a fit to the RPA's screening (on r2SCAN's bands) run on BaMg₂I₆ in P3̄1m finished: inverse screening radius = 1.15 Å⁻¹
r²SCAN run on pyrochlore La2Ti2O7 in Fd-3m finished: formation energy from the elements = -3.58 eV per atom
r²SCAN run on Li₂Lu₂Cu₂P₃ in R3̄m finished: calculated electronic band gap = 0.00 eV
GGA-PBE run on Ag deposited on Pd(100) at 400 K and 100 ML/s finished: terrace diffusion barrier = 0.474 eV, total barrier for downward step crossing = 0.468 eV
GGA-PBEsol run on BaHfN₂ in P4/nmm finished: average surface energy of the equilibrium crystal shape = 0.90 J m⁻², Wulff area ratio A_{hkl}/A_total for the dominant form = 45 %, flatness of the Wulff construction = 1.83, elongation of the Wulff shape = 1, sphericity of the Wulff shape = 0.84, E_f of a 5 nm nanoparticle = -1.301 eV per atom
Our DFT code (PBEsol) run on Si: the Si(001) surface with 3 O and 1 H added, structure da7dd7 finished: energy referenced to the starting point = -0.32 eV
G0W0 from r2SCAN run on ordered K₀.₅Na₀.₅ZnP in P3̄m1, start: r²SCAN finished: smallest direct quasiparticle gap from G0W0 on top of r2SCAN = 2.18 eV, r2SCAN-based G0W0 direct–fundamental gap difference = 0.00 eV
r²SCAN run on NpOSe in P4/nmm, face: (0 0 1) finished: average surface energy of the equilibrium crystal shape = 0.59 J m⁻², Wulff area ratio A_{hkl}/A_total for the dominant form = 64 %, elongation of the Wulff shape = 1, contribution of {001} to the surface area of the equilibrium crystal shape (ECS) = 64 %
VASP (PBE, rigid bands) run on CN|Si1Ge2Si1|F at +0.5% strain with 4×10¹² electrons per cm² finished: Stark-effect gap shift ΔE_g = 7 meV, gate bias voltage = -2.74 V, capacitance equivalent thickness = 2.23 nm
HSE (25% exact exchange in Si, 33% in Ge) defect energies with mass action run on germanium (dopant: gallium, concentration: 10^20.3 atoms/cm³, growth temperature: 750 °C) finished: log10 hole carrier concentration (cm-3) = 20.30
r2SCAN+rVV10 run on CuBeBr₃ in Pmna finished: average volume per atom = 24.7 Å^3/atom
GGA-PBE run on BaAu2Ge2 in I4/mmm, (100) surface finished: specific surface energy = 0.61 J m⁻²
r2SCAN+rVV10 run on Sr3AlO4F in I4/mcm finished: net magnetization = 0.00 μB per atom
HSE run on BaSc₂Se₄ in Pnma finished: calculated electronic band gap = 1.75 eV
an optimally tuned hybrid with spin-orbit coupling run on Cs₂Sn₂O₃ in I2₁3 finished: calculated electronic band gap = 2.93 eV
r²SCAN run on Li₂CdCl₄ in Cmmm finished: average volume per atom = 20.8 Å^3/atom
HSE run on Tl₂SrXeS₂ in P3m1 finished: calculated electronic band gap = 1.55 eV
G0W0 from r2SCAN (with r2SCAN's spin-orbit coupling added) run on Mg4HgCl10 in R-3m finished: calculated direct QP gap (G₀W₀+SOC) = 4.66 eV, calculated direct QP gap minus fundamental QP gap (G_0W_0, SOC included) = 0.00 eV
r²SCAN run on orthorhombic As₂O₅, Ge substitutional on As (Ge(As)) finished: RT width of the acceptor PL band = 0.73 eV
GGA-PBE run on LaIr in Pm3̄m, (210) face finished: specific surface energy = 0.83 J m⁻²
r²SCAN run on ThCu₂GeSi in I4mm finished: net magnetization = 0.00 μB per atom
VASP (PBEsol) run on GeSi grown at 900 °C with 10% Si and Ga doping of 10^18.7 cm⁻³ (remark: an upper limit) finished: log10 of the number of compensating elementary charges per cm³ = 12
r2SCAN+rVV10 run on Yb₃Ag₂Te₄ in F4̄3m finished: formation energy from the elements = -1.22 eV per atom
r²SCAN run on B₂PN in P3m1, (112̄1) face (remark: may be polar) finished: specific surface energy = 0.12 J m⁻²